G0W0 from r²SCAN predicts that cubic double perovskite strontium aluminum niobate (start: r²SCAN) has a lowest direct r2SCAN+G0W0 bandgap of 5.21 eV and a lowest direct bandgap relative to the fundamental bandgap (one-shot GW from r2SCAN) of 0.00 eV.